First-principles data

At the r2SCAN level, Sb on Si's site near the interface of SiO2 on the polar faces of 4H-SiC (1.3 Å into the 4H-SiC from interface 2, the C face, (000-1), of 4H-SiC against SiO2, at a site bonded to 4 C) (remark: one site in one model; a metastable level in HSE06; includes a wider rearrangement of the stack; not converged with the cell's size; the same calculation in HSE06 missed its lab check) shows a thermodynamic transition level ε(0/-1) relative to the 4H-SiC valence band maximum of 0.48 eV.